DFT results

CdZn3Te2S2 (space group Amm2)
functional: r2SCAN meta-GGA
volume: 25.3 Å³ per atom

ZrWS4 (space group Cm)
functional: vdW-DF3-opt1
volume: 19.3 Å³ per atom

monoclinic Cd3PClI2 (space group No. 6)
functional: MS-PBEl
volume: 36.7 Å³ per atom

half-Heusler MgPtSn
functional: DFT (PBEsol)
volume: 20.6 Å³ per atom

orthorhombic W3Ge2Si4 (space group No. 21)
functional: DFT (PBEsol)
volume: 13.8 Å³ per atom

rhombohedral Lu2BiSbO6 (space group No. 146)
functional: MACE-MPA-0 (machine-learned potential)
volume: 16.5 Å³ per atom

orthorhombic YScSn2 (space group No. 38)
functional: SevenNet-0 (machine-learned potential)
volume: 26.1 Å³ per atom

monoclinic LiAgAsCl6 (space group No. 5)
functional: DFT (PBEsol)
volume: 24.9 Å³ per atom